Simulation summary

PtMo$_5$Nb$_6$ (Immm) was studied in r2SCAN, where its elastic shear modulus equals 94 GPa and its Young's modulus E equals 247 GPa.
W3Fe3C (Fd-3m) was studied in r2SCAN, where its atomic volume equals 12.4 Å3/atom.
CoZr$_6$As$_2$ (11$\bar{2}$1) (P$\bar{6}$2m) (NSP calculation) was studied in r2SCAN, where its surface formation energy equals 1.73 J/m^2.
Within HSE06 without spin-orbit coupling, averaged at 300 K, over all directions, VCa$_2$N$_3$ (C2/c) (carriers: holes) is found to have a HSE06 mean hole effective mass without spin-orbit coupling of 1.40 mₑ.
Within HSE06, SnHgAg$_2$Se$_2$S$_2$ (C2) is found to have a calculated min. direct gap of 0.75 eV.
Hg$_2$MgSe$_3$ (Imm2) (temperature: 900, bands: hse06, carriers: electrons, doping: 19) was studied in AMSET without the carriers' screening of phonons (r2SCAN's bands fitted to HSE06's, with spin-orbit coupling), where its Seebeck coefficient calculated with AMSET at 900 K and an electron concentration of 10¹⁹ cm⁻³ equals -166 μV K⁻¹, its AMSET-calculated power factor (PF) at 900 K, maximised over electron concentration equals 3.5 μW/(cm K²), its AMSET-calculated best-axis power factor (PF) at 900 K, maximized over electron concentration equals 3.8 μW/(cm K²), its AMSET peak σS² along the most favourable axis divided by σS² along the least favourable axis at equal n-type doping and 900 K equals 1.1 and its peak dimensionless figure of merit for electron carriers at 900 K with an assumed phonon thermal conductivity κ$_{ph}$ equals 0.25.
Within Meep, on r2SCAN+rVV10, SnAg$_3$Mg (Cmcm) is found to have a 193 nm extinction ratio as a wire-grid polarizer of 6.3 dB and a WGP transmission T (λ = 193 nm) of 20 %.
Within r2SCAN, AlCoFe$_2$ (P4/nmm) is found to have a formation enthalpy of -0.26 eV atom⁻¹.